crystal, space group, system, functional, remark, result, measured
Li3CuZn2Ge2, P-4m2, -, r2SCAN, -, heat of formation -0.2 eV atom⁻¹, -
Co₂Fe₂Ca(001) surface, I4/mmm, -, r2SCAN, -, surface energy 1.3 J/m2, -
ReB2, R-3m, spin-orbit: if heavy, "the Boltzmann equation for a metal (on r²SCAN's electron-phonon coupling, with PBEsol's spin-orbit correction)", -, "intrinsic (phonon-limited) resistivity ρe-ph at room temperature (r²SCAN plus SOC correction, if any) 10.00 uOhm cm; ρph(300 K) along the best-conducting direction (r2SCAN, SOC-corrected where applicable) 4.83 uOhm cm; resistivity anisotropy ρ_max/ρ_min (r2SCAN, with any spin-orbit correction) 4.46; electron mean free path λ at room temperature (r2SCAN, with any SOC correction) 10.4 nm; Drude relaxation time at room temperature 11.8 fs; r2SCAN resistivity of a square wire of width 8 nm at room temperature, including any spin-orbit correction 7.7 uOhm cm", -
Sr4Sn2Se9, Pbam, -, "an independent-particle absorption spectrum (r²SCAN+rVV10, shifted to HSE06's gap)", -, calculated optical absorption edge minus bandgap 0.29 eV; double refraction for 589 nm light 0.636; optical constant n at 589 nm 3.16, -
CuMgN, P63/mmc, -, HSE06, -, calculated direct band gap 1.22 eV; crystal density 4.04 g cm⁻³, -
Sc₂CdO₄, Fd3̄m, temperature: 300, r2SCAN, -, "highest principal lattice thermal conductivity (LTC) at room temperature from an r2SCAN phonon BTE calculation 13.61 W m-1 K-1; r2SCAN-BTE orientationally averaged lattice thermal conductivity at room temperature in the isotopically pure limit 13.75 W m-1 K-1; 4ph scattering rate Γ_4ph normalised by the total rate for heat-carrying modes at room temperature (BTE with r2SCAN force constants) 4.1 %; phonon mean-free-path at a normalised accumulated thermal conductivity of 0.5 at room temperature (Peierls–Boltzmann equation, r²SCAN) 60.3 nm; r2SCAN phonon thermal conductivity in the a direction at room temperature from Boltzmann transport theory 13.61 W m-1 K-1; b-axis lattice thermal conductivity at room temperature from the Boltzmann transport equation with r2SCAN 13.61 W m-1 K-1", -
CuRb₃O₂F₂(105) surface, Immm, -, r²SCAN+rVV10, -, surface energy 0.4 J/m2, -
V₂Ni₃O₈(130) surface, Cmce, -, r²SCAN+U, -, surface energy 1.1 J/m2, -
NiCsO₂, Cmce, temperature: 300, "Boltzmann equation in PET-OMat, on a structure that the potential relaxed and DFT didn't", -, "Tr(κL)/3 at room temperature (BTE, ML interatomic potential) 1.21 W m-1 K-1; lattice thermal conductivity along the most conductive direction at room temperature from the Boltzmann transport equation with a machine-learned potential 1.71 W m-1 K-1; κL along the lowest-κ direction at room temperature (MLIP, BTE) 0.63 W m-1 K-1; lattice thermal conductivity anisotropy ratio κ_max/κ_min at room temperature (BTE, machine-learned potential) 2.72; MLIP-BTE average κ_lat at room temperature with no isotope scattering 1.21 W m-1 K-1; average fractional linewidth Γ/ω at room temperature from the phonon BTE with an ML potential 5.80 %", -
P₂S₃, P2/c, temperature: 300, HSE06+D3, -, HSE06 lattice thermal conductivity κ_lat in the c direction at room temperature from the phonon Boltzmann equation 0.84 W m-1 K-1, -
ReB2-type MnB₂, -, -, "r²SCAN, with independent particles", -, thin-film extinction coefficient (k) at λ = 365 nm 3.06; thin-film refractive index (n) at λ = 365 nm 3.68, -
GaInTe₃Se₂, Cm, "temperature: 300, bands: hse06, carriers: electrons, doping: 19", strained cells' stresses (r²SCAN), -, AMSET input longitudinal modulus 27 GPa, -
MoPbO₄, P2₁/c, temperature: 300, r²SCAN+U, -, "largest principal value of the r2SCAN+U BTE lattice thermal conductivity tensor at room temperature 0.86 W m-1 K-1; average lattice thermal conductivity of the isotopically pure crystal at room temperature (BTE, r2SCAN+U) 0.71 W m-1 K-1; 4-phonon to total scattering rate ratio τ_4ph⁻¹/τ_tot⁻¹ for heat-carrying modes (phonon BTE, r2SCAN+U, 300 K) 19.5 %; Λ50 (r2SCAN+U phonon BTE, 300 K) 0.9 nm; a-axis lattice thermal conductivity κ_lat at room temperature (r2SCAN+U, phonon BTE) 0.54 W m-1 K-1; lattice thermal conductivity along the b axis at room temperature (BTE, r2SCAN+U) 0.86 W m-1 K-1", "MoPbO4 (scheelite, I41/a): thermal conductivity = 1.5 W/(m K) (single crystal, 298 K)"
CuLi₂Sb, F4̄3m, -, HSEsol, -, mean atomic volume 15 Å³/atom, -
Ga₂InAg₃Se₆, I4̄, -, r²SCAN+rVV10, -, highest principal lattice thermal conductivity (LTC) at room temperature from an r2SCAN phonon BTE calculation 0.51 W m-1 K-1, -
ScCdCuO₃, R3m, -, HSE06, -, calculated band gap Eg 2.3 eV, -
HfNb4N, I4/mmm, -, r2SCAN, -, mean atomic volume 16 Å³/atom, -
ScCaO₂, Fd3̄m, -, r2SCAN, -, "photon-energy span of the optically clear window above the lowest-lying plasmon mode 3.11 eV; width of the hyperbolic energy window 0.00 eV; CIE 1976 a,b chroma 55; L* 89; a* (redness/greenness) -9; b* component in CIE L*a*b* color space 54", -
Cs₂N₄O₃, Pmc2₁, -, r²SCAN+rVV10, -, calculated band gap Eg 2.7 eV, -
Al₅Au₃Y₂, Cmc2₁, -, "phonons alone in r²SCAN, at 300 K", -, electron MFP at room temperature from r²SCAN 8.8 nm, -
ordered WSe₁.₅S₀.₅, R3m, -, r²SCAN+rVV10, -, mean atomic volume 20 Å³/atom, -
MgTe, P6₃/mmc, "temperature: 900, bands: hse06, carriers: electrons, doping: 19", r²SCAN's bands fitted to HSE06's (with spin-orbit coupling), -, E_CBM − E_VBM of the bands used (HSE06+SOC) 1.27 eV, -
Zr₃YKCs₈As₈, C2, -, HSE06, -, calculated direct band gap 1.41 eV; calculated band gap including spin-orbit coupling 1.40 eV, -
Ti₂MnZnO₆(101̄4) surface, R3, -, r²SCAN+U, may be polar, surface energy 1.9 J/m2, -
Se3S, P3121, -, r2SCAN, -, B0 13 GPa, -
BSb₃N, P321, "wavelength: 633, thickness: 10", r2SCAN, -, "b* component in CIE L*a*b* color space 8; CIE 1976 a,b chroma 8; solar-weighted absorptance of a planar surface 27 %; luminous transmittance in daylight (10 nm film) 24 %; width of the hyperbolic energy window 0.00 eV; 633 nm reflectivity contrast between light polarizations 7 points", -
YNbN2, P63/mmc, -, "r²SCAN, quasi-harmonic to first order", -, "r2SCAN-calculated average linear thermal expansivity at room temperature 5.6 10⁻⁶/K; mean αL (r²SCAN, 300–1000 K) 6.7 10⁻⁶/K; r2SCAN-calculated mean Grüneisen constant at room temperature 1.57; αV BT (300 K, r²SCAN) 4.02 MPa/K", -
CdSiO₃, I4₁/a, -, r2SCAN, -, shear modulus 68 GPa; modulus of elasticity 179 GPa, -
NiTc₉, Amm2, -, r2SCAN, -, resistivity ρ at 300 K 53 uOhm cm, -
Th₂YH₆, Immm, -, r2SCAN, -, magnetization M 0.0 Bohr magnetons per atom, -
MoO₃, P6₃/mcm, -, r²SCAN+U, -, B0 104 GPa, -
CdSbAs, I2₁2₁2₁, "temperature: 600, bands: hse06, carriers: holes, doping: 19", phonons at Γ and the response to a field (r²SCAN+rVV10), -, static dielectric constant εs (AMSET input) 22.5; effective polar-optical-phonon (POP) energy 11 meV, -